{"formula": "Fe2Co3", "sg": "I4/mmm", "case": "neutral Co-on-Fe antisite, 25-atom cell, Fe-rich", "xc": "PBEsol", "defect formation energy [eV]": 0.32}
{"formula": "(010)-oriented Cr2O3 surface", "sg": "Immm", "case": "3.9 Å film", "experiment": "Cr2O3 (R-3c): electron affinity = 3.93 eV", "xc": "HSE06", "remark": "not the ground state", "electron affinity [eV]": 3.02}
{"formula": "(010)-oriented Ba2CN2I2 surface", "sg": "C2/m", "case": "7.1 Å film", "xc": "HSE06", "computed energy band gap [eV]": 4.05}
{"formula": "Ru8Cr", "sg": "I4/mmm", "xc": "MACE-MPA-0 (machine-learned potential)", "formation energy from the elements [eV atom⁻¹]": 0.11}
{"formula": "(11-20)-oriented CuAg2Co surface", "sg": "R3m", "case": "8.1 Å film", "xc": "r2SCAN", "WF [eV]": 4.11}
{"formula": "Ti2WC2Si", "sg": "P3m1", "case": "neutral silicon on the tungsten site (SiW) (3-fold site), 48-atom cell", "xc": "PBEsol", "density of states within about 0.4 eV of the Fermi energy [states/eV per atom]": 0.371}
{"formula": "Cr2CaO6", "sg": "C2/m", "xc": "PBEsol+U", "maximum atom-resolved spin moment [Bohr magnetons]": 1.149}
{"formula": "Sn3S2Se4", "sg": "P-3m1", "xc": "rSCAN", "computed widest DOS gap near the Fermi level EF [eV]": 0.865, "computed E_LUMO − E_HOMO [eV]": 0.865}
{"formula": "Ta2YLaO8", "sg": "C2", "case": "niobium atom occupying a tantalum lattice site (NbTa) (site 1 of 2), 1 in 4", "xc": "SCAN", "remark": "doubtful: it includes the strain energy of another functional's geometry", "substitutional energy [eV]": 1.02}
{"formula": "Al9CuAgTi", "sg": "P4mm", "case": "neutral aluminum vacancy (VAl) (next to 2 Ag, 8 Al and 2 Cu), 24-atom cell", "xc": "HSE06", "density of states within about 0.4 eV of the Fermi energy [states/eV per atom]": 0.329}
{"formula": "W2TaHfSi2", "sg": "Fmm2", "case": "neutral tantalum on the tungsten site (TaW), 36-atom cell, from the pure elements", "xc": "r2SCAN", "defect formation energy [eV]": -0.77}
{"formula": "Au2MgSrGe2", "sg": "C2/m", "case": "copper atom occupying a gold lattice site (CuAu), 1 in 8", "xc": "PBEsol", "remark": "doubtful", "substitutional energy [eV]": 0.63}
{"formula": "Cd2OS", "sg": "P3m1", "case": "neutral sulfur vacancy (VS), 36-atom cell, from the pure elements", "xc": "SevenNet-l3i5 (machine-learned potential)", "defect formation energy [eV]": 1.27}
{"formula": "VTiC", "sg": "I-4m2", "xc": "PBEsol", "C33 [GPa]": 283.8, "C44 [GPa]": 99.46, "Poisson's ratio (Voigt–Reuss–Hill average)": 0.285, "longitudinal sound speed in the polycrystalline material [km/s]": 7.870, "polycrystalline transverse sound velocity [km/s]": 4.313, "elastic-constant Debye temperature TD [K]": 626.0}
{"formula": "(001)-oriented pyrite-type GeN2 surface", "sg": "Pa-3", "case": "9.4 Å film", "xc": "revTPSS", "valence band maximum below the vacuum level [eV]": 4.93}
{"formula": "HfSnS2Te2", "sg": "P3m1", "xc": "r²SCAN+D3(BJ)", "a [Å]": 3.834, "c-axis lattice parameter [Å]": 12.91}
{"formula": "ordered TaW0.5Mo0.5Se4", "sg": "P3m1", "case": "sulfur atom occupying a selenium lattice site (SSe) (site 1 of 8), 1 in 24", "xc": "r²SCAN+D3(BJ)", "substitutional energy [eV]": -0.59}
{"formula": "CaNiPN", "sg": "P4/nmm", "case": "(100) surface, 10.9 Å film", "xc": "HSE06", "WF [eV]": 3.22}
{"formula": "Mo3RuCo2Si3", "sg": "P3m1", "case": "(11-20) surface, 5.9 Å film", "xc": "HSE06", "WF [eV]": 4.37}
{"formula": "ScZr4N5", "sg": "I4/m", "case": "(110) surface, 10.1 Å film", "xc": "r2SCAN", "WF [eV]": 2.31}
{"formula": "GaNi3Te2", "sg": "P63/mmc", "case": "free-standing 2D crystal, 1 layer", "xc": "LDA", "WF [eV]": 4.33}
{"formula": "MgPSe3", "case": "Si substituting for P in a sheet, 25% Si", "xc": "r2SCAN", "computed widest DOS gap near the Fermi level EF [eV]": 2.580, "computed E_LUMO − E_HOMO [eV]": 0.000}
{"formula": "TiHf2Se6", "sg": "P-31m", "case": "free-standing 2D crystal, 1 layer", "xc": "HSE06+D3", "computed energy band gap [eV]": 0.86}
{"formula": "InTa3", "sg": "P4/mmm", "xc": "PBEsol", "mean atomic volume [Å^3/atom]": 18.4}